First-principles data

| Formula | Case | Theory | Remark | Absorption energy (H taken from gaseous ½ H2, negative if exothermic) [eV] | Energy relative to H on the surface [eV] |
|---|---|---|---|---|---|
| subsurface interstitial H under the Mo(100) surface | 1.3 H atoms/nm², most stable site up to 2.15 Å deep | RPBE on rescaled rev-vdW-DF2 geometries | the same calculation in rev-vdW-DF2 missed its lab check on pure metals | 0.60 | 1.23 |